With PBE+D3(BJ), we obtain for a sheet of Sn4SeS3Te4 a formation enthalpy of -0.1 eV/atom.